{"formula": "GaInCu2Se4", "sg": "I-4, tetragonal", "xc": "HSE12s", "remark": "doubtful: it includes the strain energy of another functional's geometry", "energy of mixing from CuInSe2 and CuGaSe2 in the I-42m structure [meV/atom]": -4.672}